Relaxed structures from a DFT study of Be on B's site at the perfect screw dislocation in BN (F-43m)

They can include metastable forms and reference structures, such as a clean host or a free molecule. Learned potentials proposed many of the starting structures, and made any amorphous part.

The defect in the dipole's cell (B287BeN288, charge -1), relaxed in r2SCAN:
576
Lattice="13.5706 -12.5353 1.2763 13.1723 12.5353 -1.2763 0 0 10.2107" pbc="T T T"
N 7.875 5.992 -0.604
B 9.371 6.497 -0.478
N 9.373 8.048 -0.454
N 10.861 3.871 -0.354
N 16.786 6.024 -0.358
B 18.255 6.551 -0.432
N 15.321 3.931 -0.274
B 12.338 4.435 -0.315
B 16.782 4.472 -0.328
N 12.262 5.953 -0.343
Be 13.818 6.52 -0.311
N 13.814 8.171 -0.278
B 10.859 8.574 -0.339
B 15.264 8.63 -0.275
N 10.849 10.138 -0.252
N 13.874 1.826 -0.156
B 15.328 2.376 -0.192
N 15.272 10.208 -0.197
B 12.306 10.683 -0.17
N 12.474 -0.288 0.031
B 9.501 0.195 0.008
B 25.089 0.228 0.01
B 2.738 0.287 0.025
B 13.915 0.261 -0.018
B 16.923 -1.806 0.193
N 8.148 -0.387 0.245
B 7.044 0.386 0.244
N 2.704 1.856 0.168
N 11.046 -2.399 0.252
B 4.155 2.4 0.252
N 4.155 3.955 0.341
B 19.949 -3.902 0.512
N 19.945 -2.338 0.463
B 8.08 -1.86 0.481
N 7.124 1.863 0.507
B 22.021 2.332 0.483
N 22.013 3.894 0.511
B 5.634 4.476 0.459
B 7.128 6.534 0.605
B 6.569 -3.902 0.766
N 6.57 -2.338 0.813
B 21.459 -1.861 0.797
N 20.503 1.863 0.768
B 8.644 2.331 0.792
N 8.631 3.89 0.764
B 19.008 4.475 0.819
N 19.015 6.025 0.795
N 5.086 -4.421 0.864
N 17.535 3.95 0.937
B 10.122 4.41 0.863
N 10.1 5.968 0.851
B 11.596 6.489 0.903
N 11.596 8.06 0.946
N 21.525 -0.387 1.032
B 20.421 0.386 1.032
B 17.53 2.399 1.025
N 13.101 3.906 0.999
B 14.579 4.459 1.003
N 14.607 5.978 1.034
B 16.027 6.532 0.955
N 16.031 8.109 0.968
B 13.078 8.605 0.988
B 3.547 -1.802 1.085
N 11.658 1.797 1.079
N 16.081 1.849 1.109
B 13.119 2.349 1.077
N 13.049 10.18 1.092
B 14.508 10.71 1.12
N 25.845 -0.282 1.246
N 10.288 -0.319 1.342
N 14.671 -0.261 1.3
N 3.497 -0.227 1.255
N 19.07 -0.208 1.296
B 11.715 0.229 1.264
B 22.88 0.193 1.266
B 0.543 0.259 1.293
B 4.919 0.325 1.334
B 16.112 0.287 1.251
B 14.708 -1.827 1.431
N 11.859 -10.732 1.472
B 13.317 -10.192 1.473
B 13.265 -3.934 1.549
N 13.252 -2.371 1.469
N 17.69 -2.327 1.549
B 10.296 -1.877 1.525
N 4.903 1.882 1.526
N 13.299 -8.625 1.554
B 14.768 -8.087 1.56
N 14.762 -6.524 1.587
B 11.799 -6.032 1.632
B 16.236 -5.989 1.611
N 11.796 -4.473 1.604
N 16.23 -4.426 1.588
B 17.708 -3.897 1.63
B 19.16 -1.796 1.58
N 22.8 1.78 1.6
B 10.327 -8.122 1.686
N 10.321 -6.562 1.707
N 8.835 -2.419 1.701
B 6.362 2.411 1.709
N 19.207 -6.508 1.758
B 8.826 -3.951 1.773
N 6.382 3.946 1.784
B 7.327 -6.001 1.949
N 20.7 -4.446 1.873
B 21.256 4.439 1.876
N 7.33 -4.445 1.956
N 19.762 3.944 2.045
B 7.88 4.439 1.953
N 7.875 5.993 1.951
B 22.204 -3.954 2.056
N 22.209 -2.421 2.128
B 19.738 2.409 2.12
B 9.37 6.497 2.076
B 18.266 6.551 2.124
N 9.374 8.048 2.099
B 4.327 -3.902 2.201
B 5.782 -1.796 2.25
N 9.424 1.778 2.228
N 10.875 3.885 2.2
B 12.356 4.425 2.237
B 16.789 4.468 2.228
N 12.347 5.98 2.216
N 16.803 6.025 2.205
B 13.839 6.508 2.237
B 10.859 8.573 2.208
N 4.317 -2.325 2.281
B 23.674 -1.882 2.303
N 18.28 1.876 2.304
B 10.894 2.32 2.279
N 15.327 3.915 2.29
N 13.817 8.085 2.268
B 15.281 8.617 2.271
N 10.849 10.135 2.301
N 13.875 1.822 2.398
B 15.332 2.367 2.365
N 15.265 10.192 2.355
B 12.306 10.681 2.382
N 1.298 -0.254 2.531
N 23.663 -0.318 2.487
N 5.694 -0.204 2.534
B 13.915 0.259 2.535
B 18.294 0.322 2.495
N 12.474 -0.289 2.584
N 16.87 -0.237 2.576
B 9.504 0.196 2.561
B 25.089 0.226 2.563
B 2.738 0.287 2.577
N 14.072 -10.706 2.708
B 15.525 -10.165 2.744
B 12.501 -1.853 2.722
B 16.923 -1.807 2.745
N 2.705 1.856 2.722
B 11.094 -10.217 2.824
N 15.514 -8.6 2.826
N 14.011 -4.449 2.837
B 15.481 -3.911 2.831
N 11.046 -2.399 2.805
N 15.464 -2.346 2.752
N 8.15 -0.385 2.797
B 7.046 0.388 2.797
B 4.155 2.4 2.805
N 11.077 -8.646 2.904
B 12.551 -8.112 2.862
B 16.982 -8.063 2.881
N 12.544 -6.548 2.887
N 16.98 -6.505 2.91
B 14.017 -6.011 2.862
B 11.049 -3.954 2.891
N 4.156 3.955 2.894
B 9.573 -6.033 3.029
B 18.462 -5.98 2.986
N 9.574 -4.484 3.006
N 18.458 -4.42 2.966
N 19.945 -2.338 3.016
B 8.081 -1.859 3.033
B 22.022 2.331 3.035
B 5.635 4.477 3.012
B 19.948 -3.902 3.065
N 7.126 1.865 3.06
N 22.014 3.894 3.064
N 8.085 -6.541 3.155
B 7.129 6.534 3.158
B 6.572 -3.901 3.318
B 21.459 -1.862 3.35
N 20.504 1.862 3.321
B 8.648 2.333 3.345
N 8.636 3.893 3.317
N 19.022 6.025 3.349
N 5.089 -4.42 3.417
N 6.572 -2.336 3.366
B 10.13 4.412 3.417
B 19.012 4.474 3.371
N 10.12 5.97 3.398
N 17.539 3.947 3.49
B 14.577 4.443 3.547
N 14.57 6.004 3.532
B 11.608 6.497 3.468
B 16.043 6.539 3.496
N 11.6 8.058 3.5
N 16.035 8.106 3.518
B 3.548 -1.809 3.636
N 21.526 -0.387 3.585
B 20.422 0.385 3.584
N 11.66 1.798 3.633
B 13.12 2.342 3.631
B 17.533 2.395 3.578
N 13.104 3.904 3.552
B 13.073 8.593 3.551
N 13.054 10.164 3.637
N 16.083 1.844 3.663
B 14.509 10.703 3.672
N 25.845 -0.284 3.8
N 3.495 -0.232 3.807
N 19.07 -0.209 3.849
B 11.716 0.228 3.817
B 22.88 0.192 3.818
B 0.543 0.257 3.846
B 16.113 0.283 3.805
N 10.289 -0.319 3.895
N 14.671 -0.263 3.853
B 4.919 0.323 3.886
N 11.859 -10.733 4.026
B 13.317 -10.193 4.026
N 13.252 -2.372 4.022
B 14.708 -1.828 3.984
N 13.3 -8.625 4.107
B 14.768 -8.088 4.113
N 14.762 -6.524 4.14
N 16.23 -4.426 4.141
B 13.265 -3.934 4.102
N 17.69 -2.328 4.102
B 10.297 -1.877 4.078
B 19.16 -1.796 4.133
N 4.903 1.88 4.079
B 10.327 -8.122 4.239
B 11.799 -6.032 4.184
B 16.236 -5.989 4.164
N 11.796 -4.473 4.156
B 17.708 -3.897 4.182
N 22.8 1.779 4.153
N 10.321 -6.562 4.259
N 19.207 -6.508 4.311
B 8.827 -3.95 4.325
N 8.836 -2.419 4.253
B 6.363 2.411 4.261
N 6.384 3.946 4.336
N 20.701 -4.446 4.426
B 21.258 4.439 4.429
B 7.331 -6.001 4.502
N 7.332 -4.445 4.508
B 7.884 4.439 4.506
N 7.882 5.993 4.502
B 22.204 -3.954 4.609
N 19.765 3.943 4.598
B 9.379 6.499 4.629
N 22.21 -2.421 4.681
B 19.74 2.408 4.673
N 16.793 6.025 4.747
B 18.267 6.552 4.672
N 9.377 8.048 4.652
B 4.334 -3.901 4.752
N 4.317 -2.326 4.833
B 5.783 -1.796 4.802
N 9.425 1.779 4.781
B 10.896 2.319 4.833
N 10.877 3.886 4.753
N 15.323 3.924 4.832
B 12.357 4.422 4.795
B 16.79 4.467 4.777
N 12.348 5.982 4.771
B 13.828 6.515 4.795
N 13.816 8.083 4.821
B 10.859 8.574 4.767
B 15.283 8.617 4.827
B 23.674 -1.883 4.855
N 18.282 1.874 4.856
B 15.332 2.365 4.914
N 10.85 10.134 4.853
N 15.265 10.189 4.906
B 12.306 10.676 4.935
N 23.663 -0.319 5.039
B 18.295 0.321 5.048
N 13.876 1.822 4.95
N 1.298 -0.259 5.082
N 12.475 -0.29 5.136
N 5.694 -0.205 5.087
N 16.871 -0.239 5.128
B 9.504 0.196 5.114
B 25.09 0.225 5.115
B 2.738 0.284 5.129
B 13.916 0.257 5.088
N 14.072 -10.707 5.261
B 15.526 -10.166 5.297
N 15.464 -2.347 5.305
B 12.501 -1.854 5.274
B 16.923 -1.808 5.298
N 8.15 -0.385 5.35
B 7.046 0.387 5.349
N 2.704 1.854 5.274
B 11.095 -10.217 5.377
N 15.514 -8.601 5.379
B 12.551 -8.112 5.415
B 16.982 -8.064 5.434
N 12.544 -6.548 5.439
B 14.017 -6.011 5.415
N 14.011 -4.449 5.39
B 11.05 -3.954 5.444
B 15.481 -3.911 5.383
N 11.047 -2.399 5.357
B 4.155 2.399 5.357
N 4.156 3.954 5.446
N 11.077 -8.646 5.457
N 16.98 -6.505 5.463
B 18.462 -5.98 5.539
N 18.458 -4.42 5.518
B 9.574 -6.033 5.582
N 9.575 -4.484 5.558
B 19.949 -3.901 5.618
N 19.945 -2.338 5.569
B 8.082 -1.859 5.585
N 7.126 1.864 5.612
B 22.022 2.331 5.588
N 22.014 3.894 5.617
B 5.635 4.476 5.564
N 8.088 -6.541 5.708
B 7.131 6.534 5.71
B 6.574 -3.902 5.87
N 6.572 -2.337 5.918
B 21.459 -1.862 5.903
N 20.504 1.862 5.874
B 8.648 2.333 5.898
N 8.637 3.893 5.869
B 19.012 4.474 5.922
N 19.021 6.025 5.897
N 5.09 -4.421 5.968
N 17.539 3.947 6.038
B 10.13 4.412 5.972
N 10.12 5.97 5.95
B 11.608 6.497 6.031
B 16.043 6.539 6.045
N 21.525 -0.387 6.137
B 20.422 0.386 6.138
B 17.533 2.395 6.129
N 13.104 3.904 6.103
B 14.577 4.443 6.096
N 14.57 6.004 6.057
N 11.6 8.059 6.055
N 16.035 8.106 6.069
B 13.073 8.593 6.114
B 3.548 -1.81 6.189
N 11.66 1.798 6.185
N 16.083 1.843 6.212
B 13.12 2.342 6.185
N 13.054 10.164 6.189
B 14.508 10.703 6.227
N 10.289 -0.319 6.448
N 14.671 -0.263 6.405
N 25.846 -0.288 6.351
N 3.495 -0.234 6.359
N 19.07 -0.208 6.402
B 11.716 0.228 6.37
B 22.88 0.192 6.371
B 0.543 0.255 6.398
B 4.918 0.322 6.439
B 16.113 0.283 6.357
B 14.708 -1.828 6.537
N 11.859 -10.734 6.579
B 13.317 -10.194 6.578
N 13.252 -2.372 6.574
B 10.297 -1.877 6.63
N 4.902 1.879 6.631
N 13.3 -8.626 6.659
B 14.768 -8.088 6.665
N 14.762 -6.525 6.692
B 11.799 -6.032 6.737
B 16.236 -5.989 6.717
N 11.796 -4.473 6.709
N 16.23 -4.426 6.694
B 13.265 -3.934 6.654
B 17.708 -3.897 6.735
N 17.69 -2.328 6.655
B 19.16 -1.796 6.686
N 22.8 1.779 6.706
B 10.328 -8.122 6.792
N 10.322 -6.562 6.812
N 8.836 -2.419 6.806
B 6.362 2.41 6.814
N 19.208 -6.508 6.863
B 8.827 -3.95 6.878
N 6.383 3.945 6.888
N 20.702 -4.445 6.978
B 21.256 4.439 6.982
B 7.331 -6.001 7.053
N 7.332 -4.445 7.06
B 7.882 4.439 7.058
N 7.877 5.993 7.052
B 22.205 -3.954 7.163
N 22.21 -2.421 7.233
B 19.739 2.409 7.226
N 19.763 3.944 7.15
B 9.374 6.497 7.183
B 18.266 6.551 7.222
N 9.375 8.049 7.204
B 4.334 -3.901 7.306
N 9.424 1.778 7.333
N 10.874 3.885 7.305
B 16.789 4.467 7.326
N 12.347 5.98 7.323
N 16.803 6.024 7.289
B 10.86 8.574 7.325
N 4.317 -2.327 7.385
B 23.674 -1.882 7.409
B 5.783 -1.797 7.355
N 18.28 1.876 7.409
B 10.895 2.32 7.386
N 15.327 3.914 7.375
B 12.357 4.424 7.351
B 13.839 6.508 7.353
N 13.817 8.084 7.376
B 15.281 8.617 7.385
N 10.849 10.137 7.405
N 13.875 1.822 7.502
B 15.332 2.366 7.463
N 15.264 10.191 7.459
B 12.305 10.684 7.488
N 1.298 -0.259 7.635
N 23.663 -0.318 7.591
N 5.693 -0.206 7.639
B 13.915 0.259 7.641
B 18.294 0.322 7.601
N 12.474 -0.29 7.689
N 16.87 -0.236 7.681
B 9.503 0.195 7.667
B 25.089 0.227 7.667
B 2.737 0.284 7.682
N 14.072 -10.708 7.813
B 15.525 -10.167 7.849
B 12.501 -1.853 7.827
N 2.704 1.854 7.826
B 11.094 -10.217 7.929
N 15.514 -8.601 7.931
N 14.011 -4.449 7.942
B 15.481 -3.911 7.936
N 11.047 -2.399 7.91
N 15.464 -2.346 7.857
B 16.923 -1.806 7.851
N 8.149 -0.386 7.902
B 7.044 0.386 7.902
B 4.155 2.398 7.91
N 11.077 -8.645 8.01
B 12.551 -8.112 7.968
B 16.982 -8.064 7.986
N 12.544 -6.548 7.992
N 16.981 -6.505 8.016
B 14.017 -6.011 7.968
B 11.05 -3.954 7.997
N 4.156 3.954 7.999
B 9.573 -6.033 8.135
B 18.462 -5.98 8.091
N 9.575 -4.484 8.111
N 18.459 -4.42 8.071
N 19.945 -2.338 8.121
B 8.081 -1.859 8.138
B 22.021 2.332 8.141
B 5.635 4.476 8.117
B 19.949 -3.901 8.171
N 7.124 1.863 8.164
N 22.013 3.894 8.169
N 8.086 -6.541 8.261
B 7.129 6.534 8.262
B 6.572 -3.902 8.423
N 20.503 1.863 8.427
N 8.631 3.891 8.42
N 5.09 -4.422 8.521
N 6.572 -2.337 8.47
B 21.46 -1.861 8.456
B 8.645 2.331 8.45
B 10.123 4.41 8.523
B 19.008 4.476 8.476
N 10.102 5.969 8.494
N 19.016 6.025 8.452
N 17.535 3.95 8.592
B 14.579 4.46 8.638
N 14.609 5.979 8.555
B 11.598 6.488 8.593
B 16.028 6.531 8.59
N 11.597 8.061 8.609
N 16.032 8.107 8.622
B 3.547 -1.809 8.743
N 21.525 -0.386 8.689
B 20.422 0.386 8.69
N 11.658 1.797 8.737
B 13.119 2.349 8.736
B 17.53 2.399 8.682
N 13.1 3.906 8.653
B 13.077 8.606 8.678
N 13.049 10.183 8.735
N 16.081 1.849 8.766
B 14.507 10.71 8.781
N 25.845 -0.281 8.901
N 3.494 -0.232 8.912
B 11.715 0.229 8.922
B 22.88 0.193 8.923
B 16.112 0.287 8.91
N 10.288 -0.319 9
N 14.671 -0.261 8.958
N 19.07 -0.207 8.954
B 0.543 0.258 8.951
B 4.918 0.322 8.992
N 11.859 -10.733 9.13
B 13.316 -10.193 9.13
N 13.252 -2.371 9.127
B 14.708 -1.827 9.09
N 13.299 -8.625 9.212
B 14.768 -8.088 9.218
N 14.762 -6.524 9.245
N 16.23 -4.426 9.246
B 13.265 -3.934 9.207
N 17.69 -2.327 9.207
B 10.296 -1.877 9.183
B 19.16 -1.795 9.239
N 4.902 1.88 9.184
B 10.327 -8.122 9.345
B 11.799 -6.032 9.29
B 16.236 -5.989 9.269
N 11.796 -4.473 9.262
B 17.708 -3.897 9.288
N 22.8 1.78 9.258
N 10.321 -6.562 9.365
N 19.208 -6.508 9.415
B 8.826 -3.951 9.431
N 8.835 -2.419 9.359
B 6.362 2.41 9.367
N 6.382 3.945 9.441
N 20.701 -4.446 9.53
B 21.255 4.439 9.534
B 7.327 -6.001 9.607
N 7.33 -4.445 9.614
B 7.88 4.438 9.611
B 22.204 -3.954 9.715
N 19.762 3.944 9.703
N 22.209 -2.42 9.786
B 19.737 2.41 9.778
B 4.327 -3.902 9.86
N 4.317 -2.326 9.938
B 5.781 -1.797 9.908
N 9.42 1.773 9.886
B 10.888 2.317 9.936
B 23.674 -1.881 9.962
N 18.279 1.877 9.961
N 23.662 -0.317 10.144
N 1.298 -0.253 10.187
N 5.693 -0.205 10.192
N 16.869 -0.236 10.234
B 18.294 0.323 10.153
N 14.071 -10.706 10.365
B 15.525 -10.165 10.401
N 15.464 -2.346 10.41
B 12.501 -1.853 10.38
B 11.094 -10.216 10.482
N 15.514 -8.601 10.484
B 12.551 -8.111 10.52
B 16.982 -8.064 10.539
N 12.544 -6.548 10.545
B 14.017 -6.011 10.52
N 14.011 -4.449 10.495
B 11.049 -3.954 10.549
B 15.481 -3.911 10.489
N 11.077 -8.645 10.562
N 16.98 -6.505 10.568
B 18.462 -5.98 10.644
N 18.458 -4.42 10.623
B 9.573 -6.033 10.688
N 9.574 -4.484 10.664
N 8.084 -6.541 10.814
